{"formula": "La2SbO2", "sg": "I4/mmm", "xc": "GGA-PBE", "formation energy [eV/atom]": -2.70}
{"formula": "ZnAl2Te4", "sg": "I-42m", "xc": "HSE", "computed band gap [eV]": 2.24}
{"formula": "Na2NiF4", "sg": "P2_1/c", "case": "ion: Na, by: vacancy", "xc": "the learned potential PET-OMat (on structures that it relaxed and DFT didn't)", "migration barrier for Na by vacancies, by a learned potential [eV]": 0.41, "migration barrier for Na by vacancies in all three directions, by a learned potential [eV]": 1.11}
{"formula": "La3Cu3As4", "sg": "C2/m", "xc": "r²SCAN", "formation energy [eV/atom]": -1.09}
{"formula": "La2CdAl3", "sg": "P6/mmm", "xc": "r²SCAN", "formation energy [eV/atom]": -0.46}
{"formula": "MgS2O7", "sg": "P-1", "xc": "r²SCAN", "density [g/cm³]": 2.46, "energy above competing phases [meV/atom]": -72, "cohesive energy [eV/atom]": 4.54}
{"formula": "LaAgZn3", "sg": "Cmcm", "xc": "r²SCAN", "formation energy [eV/atom]": -0.32}
{"formula": "BaRh2Si2", "sg": "I4/mmm", "xc": "GGA-PBE", "density [g/cm³]": 6.41, "energy above competing phases [meV/atom]": 19, "cohesive energy [eV/atom]": 5.35, "states at Fermi level [per eV per atom]": 0.26}
{"formula": "Cu4Mn7O16", "sg": "C222_1", "xc": "r²SCAN", "volume [Å³/atom]": 10.2}
{"formula": "Sc2NiSi2", "sg": "C2/m", "xc": "GGA-PBE", "largest atomic moment [μB]": 0.13, "magnetisation [T]": 0.06, "size of the spin polarisation at Fermi level [%]": 16, "lead of parallel spins over the best other order [meV per magnetic atom]": 6}
{"formula": "Ti3NiB2", "sg": "Amm2", "xc": "r²SCAN", "formation energy [eV/atom]": -0.68}
{"formula": "NH3S2Cl2", "sg": "P1", "xc": "r2SCAN+D4", "net magnetic moment [μB/atom]": 0.00}
{"formula": "iron oxyfluoride", "sg": "Pmn2_1", "xc": "r2SCAN+U fit to orders", "Curie-Weiss temperature by the fit to orders [K]": -1204}
{"formula": "Ni7O8", "sg": "Fm-3m", "xc": "r2SCAN+U", "computed least direct gap [eV]": 1.91}
{"formula": "Ba2MnNbO6", "sg": "C2/c", "xc": "r2SCAN+U", "volume [Å³/atom]": 13.4}
{"formula": "Cs2In2Br5Cl", "sg": "I4mm", "xc": "r2SCAN+rVV10", "density [g/cm³]": 4.27, "energy above competing phases [meV/atom]": 21, "cohesive energy [eV/atom]": 3.03}